Computed values

the reaction Al(iPr-amd)(C2H5)2* → Al(iPr-amd)(C2H5)* + C2H5* on Al/Cu-terminated η2-CuAl(001) (axes b < c < a) (iPr-amd: N,N'-diisopropylacetamidinate) was studied in RPBE//rev-vdW-DF2 (remark: the barrier may be too low, as DFT didn't follow the whole path; the top lies below the separated reactants or products), where its energy of the transition state relative to the gas-phase reactant equals 1.12 eV.